First-principles data

compound; space group; case; functional; remark; result
HfO2; Pca21; Al on Hf's site next to Si on Hf's site, in its lowest form at each charge; DFT (r2SCAN); not checked against measurements; "relaxation volume at charge -1, Fermi level at the top of the valence band 1.3 Å³; relaxation volume in charge state -1 with the Fermi level at the conduction band minimum -0.5 Å³; dΔE_f/dε for (001) in-plane biaxial strain (positive in tension), q = -1, εF = 0 at the VBM -102 meV/%; dE_f/dε (uniaxial stress ∥ [100], tensile ε > 0, q = -1, EF = E_VBM) -91 meV/%"
α-Al2O3; R-3c; C on Al's site next to Si on Al's site, in its lowest form at each charge; DD-r2SCAN; not checked against measurements; "relaxation volume at charge +1, Fermi level at the top of the valence band -4.3 Å³; relaxation volume in charge state +1 with the Fermi level at the conduction band minimum 3.7 Å³"
wurtzite GaN; -; calcium–zinc defect pair (Ca(Ga)–Zn(Ga)), lowest-energy configuration for each charge state; DFT (r2SCAN); "the pair may not be bound; not checked against measurements"; "relaxation volume at charge -2, Fermi level at the top of the valence band 13.1 Å³; relaxation volume in charge state -2 with the Fermi level at the conduction band minimum 1.7 Å³; dΔE_f/dε for (001) in-plane biaxial strain (positive in tension), q = -2, εF = 0 at the VBM -232 meV/%; strain sensitivity of the defect formation energy under [100] uniaxial tensile stress, signed minimum over orientations (q = -2, Fermi level at VBM) -80 meV/%; max. dE_f/dε over orientations (uniaxial stress ∥ [100], tensile ε > 0, q = -2, EF = E_VBM) -74 meV/%"
diamond-cubic Ge; Fd3̄m, no. 227; substitutional platinum dopant, lowest-energy configuration for each charge state; DD-r2SCAN; the spin is unsure; "defect relaxation volume for q = 0 -1.4 Å³; lowest (most negative or least positive) strain derivative of the formation energy among defect orientations, (001) biaxial tension, q = 0 -59 meV/%; largest (most positive or least negative) strain derivative of the formation energy among defect orientations, (001) biaxial tension, q = 0 142 meV/%; dE_f/dε for uniaxial stress ∥ [110] (ε > 0 in tension, q = 0, min. over orientations) -29 meV/%; maximum ∂E_form/∂ε over orientations, uniaxial tension along [110] with lateral relaxation, charge state 0 70 meV/%"
4H-SiC; -; titanium–hydrogen defect pair (Ti(Si)–Hᵢ), lowest-energy configuration for each charge state; hybrid DFT (HSE06); not checked against measurements; "relaxation volume at charge +1, Fermi level at the top of the valence band 9.3 Å³; relaxation volume in charge state +1 with the Fermi level at the conduction band minimum 9.6 Å³; dΔE_f/dε for (001) in-plane biaxial strain (positive in tension), q = +1, εF = 0 at the VBM -334 meV/%; strain sensitivity of the defect formation energy under [100] uniaxial tensile stress, signed minimum over orientations (q = +1, Fermi level at VBM) -135 meV/%; max. dE_f/dε over orientations (uniaxial stress ∥ [100], tensile ε > 0, q = +1, EF = E_VBM) -131 meV/%"
wurtzite AlN; P63mc; Y on Al's site next to Zr on Al's site, in its lowest form at each charge; hybrid DFT (HSE06); not checked against measurements; "relaxation volume at charge +1, Fermi level at the top of the valence band 20.6 Å³; relaxation volume in charge state +1 with the Fermi level at the conduction band minimum 27.6 Å³; dΔE_f/dε for (001) in-plane biaxial strain (positive in tension), q = +1, εF = 0 at the VBM -423 meV/%; strain sensitivity of the defect formation energy under [100] uniaxial tensile stress, signed minimum over orientations (q = +1, Fermi level at VBM) -152 meV/%; max. dE_f/dε over orientations (uniaxial stress ∥ [100], tensile ε > 0, q = +1, EF = E_VBM) -149 meV/%"
wurtzite ZnO; P63mc; Os on Zn's site, in its lowest form at each charge; hybrid DFT (HSE06); not checked against measurements; "relaxation volume at charge +3, Fermi level at the top of the valence band 18.0 Å³; relaxation volume in charge state +3 with the Fermi level at the conduction band minimum 25.7 Å³; dΔE_f/dε for (001) in-plane biaxial strain (positive in tension), q = +3, εF = 0 at the VBM -261 meV/%; strain sensitivity of the defect formation energy under [100] uniaxial tensile stress, signed minimum over orientations (q = +3, Fermi level at VBM) -75 meV/%; max. dE_f/dε over orientations (uniaxial stress ∥ [100], tensile ε > 0, q = +3, EF = E_VBM) -72 meV/%"